Calculated properties

Task: estimate the PBEsol ΔSCF on HSE06 geometries result for a Ga atom (bonded to 1 H at 1.57 Å and 3 O at 1.88 to 1.93 Å; bonded to the added H; 0.2 Å into the β-Ga2O3 from the interface) at interstitial H (charge -1; 1.1 Å into the amorphous Al2O3 from the interface) in a stack of amorphous Al2O3 on the (-201) surface of β-Ga2O3 (remark: atoms' shifts narrowly missed their lab check; one small model of the interface; the glass has partly ordered).
Answer: Ga 2p core-level shift relative to the same atom in the defect-free structure -1.14 eV, Ga 2p ΔBE, initial-state part (with defect minus without, same atom) -0.90 eV and Ga 2p chemical shift due to final-state effects, relative to the same atom in the defect-free system -0.24 eV

Q: What does LAK ΔSCF on r2SCAN geometries give for a Ga atom (neighbours O at 1.89, 1.90, 1.92, 2.10 and 2.19 Å; H at 1.88 Å; nearest metal Ga at 3.03 Å; 1.88 Å from the defect) at an O vacancy holding one H (charge -1; as H on metal; the missing O was bonded to 3 In and 1 Ga; nearest metals In at 1.9 Å, In at 2.0 Å, Ga at 2.1 Å, In at 2.7 Å and Ga at 3.7 Å) in amorphous In-Ga-O with In:Ga = 3:1 (remark: not checked against measurements; a learned potential made the glass; it may ionize in a larger cell; metals trap two of the electrons, and in HSE06 such forms are almost never as stable as charge +1; without the cell's charged background, about 0.2 eV higher per unit of positive charge)?
A: The Ga 2p BE shift vs. mean Ga BE of the defect-free film is -0.02 eV.

Task: estimate the r2SCAN ΔSCF result for the Cu_Ga–V_As pair in zincblende GaAs (charge -1, atom: Ga with 3 As at 2.51 to 2.62 Å and 1 Ga at 2.95 Å, 2.0 Å from the defect) (remark: such values missed their lab check, which had only other elements; one k-point can split like atoms by about 0.3 eV).
Answer: Ga 2p core-level binding energy shift from the defect-free crystal -0.39 eV, Ga 2p initial-state CLS vs. defect-free bulk -0.25 eV and final-state contribution to the Ga 2p core-level shift relative to the perfect crystal -0.14 eV

Q: What does LAK ΔSCF on r2SCAN geometries give for a Ga atom (neighbours O at 1.85, 1.89 and 1.94 Å; H at 1.58 Å; nearest metal In at 3.22 Å; 1.58 Å from the defect) at an O vacancy holding one H (charge +1; as H on metal; the missing O was bonded to 1 In and 2 Ga; nearest metals Ga at 1.9 Å, Ga at 2.5 Å, In at 2.6 Å, In at 2.9 Å and Ga at 3.6 Å) in amorphous In-Ga-O with In:Ga = 2:1 (remark: not checked against measurements; a learned potential made the glass; without the cell's charged background, about 0.2 eV higher per unit of positive charge)?
A: The Ga 2p BE shift vs. mean Ga BE of the defect-free film is 0.15 eV.

Q: What does LAK ΔSCF on r2SCAN geometries give for a Ga atom (neighbours O at 1.86, 1.90 and 1.91 Å; H at 1.54 Å; nearest metal Zn at 3.09 Å; 1.54 Å from the defect) at interstitial H (charge -1; as H on metal; nearest metals Ga at 1.5 Å, Ga at 2.7 Å, Ga at 2.8 Å, Ga at 3.2 Å and Zn at 3.4 Å) in amorphous Ga-Zn oxide (Ga:Zn = 5:1) (remark: not checked against measurements; a learned potential made the glass; usually not the lowest form at this charge; without the cell's charged background, about 0.2 eV higher per unit of positive charge)?
A: The Ga 2p BE shift vs. mean Ga BE of the defect-free film is 0.12 eV.

Task: estimate the HSE06 ΔSCF on r2SCAN geometries result for a Ga atom (neighbours O at 1.85, 1.86, 1.89 and 1.92 Å; nearest metal Ga at 2.80 Å; 3.62 Å from the defect) at interstitial H (charge +1; as a hydroxyl; nearest metals Ga at 2.3 Å, Ga at 2.3 Å, Ga at 2.5 Å, Ga at 2.5 Å and Ga at 3.1 Å) in amorphous Ga2O3 (remark: not checked against measurements; a learned potential made the glass; without the cell's charged background, about 0.2 eV higher per unit of positive charge).
Answer: Ga 2p BE shift vs. mean Ga BE of the defect-free film 0.15 eV

Task: estimate the r2SCAN ΔSCF result for a Ga atom (with a share of the trapped electrons; neighbours O at 1.89, 1.91 and 1.91 Å; nearest metal In at 2.68 Å; 1.81 Å from the defect) at an O vacancy holding one H (charge -1; as H on metal; the missing O was bonded to 1 In, 2 Ga and 1 Zn; nearest metals Ga at 1.8 Å, In at 1.9 Å, Ga at 2.3 Å, Zn at 2.3 Å and Ga at 3.5 Å) in In-Ga-Zn oxide (amorphous, 3:2:1 metal atomic ratio) (remark: not checked against measurements; a learned potential made the glass; metals trap two of the electrons, and in HSE06 such forms are almost never as stable as charge +1; without the cell's charged background, about 0.2 eV higher per unit of positive charge).
Answer: Ga 2p BE shift vs. mean Ga BE of the defect-free film -0.28 eV

Task: estimate the r2SCAN ΔSCF on HSE06 geometries result for a Ga atom (bonded to 4 O at 1.85 to 1.92 Å; 4.8 Å from the defect's centre; 1.2 Å into the amorphous In3GaZn2O8 from the interface) at an O vacancy with added H (charge +3; 1.2 Å into the amorphous In3GaZn2O8 from the interface) in a stack of bilayer of a-Al2O3 on top of a-In3GaZn2O8 (remark: atoms' shifts narrowly missed their lab check; one small model of the interface; includes a wider rearrangement of the stack; atoms move off their sites; the passivant doesn't stay bonded at the defect).
Answer: gallium 2p binding energy minus its average over the interior of the amorphous In3GaZn2O8 lacking the defect 0.63 eV

Task: estimate the HSE06 ΔSCF on r2SCAN geometries result for a Ga atom (with a share of the trapped electrons; neighbours O at 1.91, 1.93 and 1.98 Å; nearest metal Zn at 2.42 Å; 1.71 Å from the defect) at an O vacancy with one H 2.0 Å away (charge -1; as H on metal; the missing O was bonded to 1 In, 1 Ga and 1 Zn; the metals nearest to the vacant site are Zn at 1.6 Å, Ga at 1.7 Å, In at 2.3 Å, Zn at 3.4 Å and In at 3.4 Å) in In-Ga-Zn oxide (amorphous, 5:1:6 metal atomic ratio) (remark: not checked against measurements; a learned potential made the glass; it may ionize in a larger cell; metals trap two of the electrons, and in HSE06 such forms are almost never as stable as charge +1; without the cell's charged background, about 0.2 eV higher per unit of positive charge).
Answer: Ga 2p BE shift vs. mean Ga BE of the defect-free film -0.95 eV

Q: What does HSE06 ΔSCF on r2SCAN geometries give for a Ga atom (neighbours O at 1.82, 1.86 and 1.86 Å; H at 1.61 Å; nearest metal Ga at 3.02 Å; 1.61 Å from the defect) at an O vacancy holding one H (charge -1; as H on metal; the missing O was bonded to 3 Ga; nearest metals Ga at 1.9 Å, Ga at 2.1 Å, Ga at 2.4 Å, Ga at 2.7 Å and Ga at 3.4 Å) in amorphous In-Ga-O with In:Ga = 1:2 (remark: not checked against measurements; a learned potential made the glass; it may ionize in a larger cell; metals trap two of the electrons, and in HSE06 such forms are almost never as stable as charge +1; without the cell's charged background, about 0.2 eV higher per unit of positive charge)?
A: The Ga 2p BE shift vs. mean Ga BE of the defect-free film is -0.07 eV.

Task: estimate the r2SCAN ΔSCF result for N on P's site next to Zn on Ga's site in zinc-blende GaP (F-43m) (charge -1, atom: Ga with 1 N at 2.01 Å and 3 P at 2.40 to 2.41 Å, 2.0 Å from the defect) (remark: such values missed their lab check, which had only other elements; one k-point can split like atoms by about 0.3 eV).
Answer: Ga 2p core-level binding energy shift from the defect-free crystal -0.12 eV, Ga 2p initial-state CLS vs. defect-free bulk -0.27 eV and final-state contribution to the Ga 2p core-level shift relative to the perfect crystal 0.15 eV

Q: What does PBEsol ΔSCF on HSE06 geometries give for a Ga atom (bonded to 4 N at 1.90 to 1.96 Å; 4.0 Å from the defect's centre; 3.5 Å into the GaN from the interface at the Ga face (0001) of GaN) at interstitial H (charge -1; 0.1 Å into the amorphous Al2O3 from the interface at the Ga face (0001) of GaN) in a stack of Al2O3 on GaN(0001) (remark: atoms' shifts narrowly missed their lab check; one small model of the interface; the glass has partly ordered)?
A: The EB(Ga 2p) − ⟨EB⟩(Ga 2p inside defect-free GaN) is -0.50 eV, the Ga 2p ΔBE (initial-state part, ref. mean BE inside GaN without the defect) is -0.50 eV and the screening contribution to the Ga 2p core-level shift, referenced to the average inside the GaN without the defect is 0.00 eV.